DFT results

Calculations on tetragonal In₂HoO₄Cl [#123] with SevenNet-0 (machine-learned potential) yield an E_form of -1.95 eV per atom.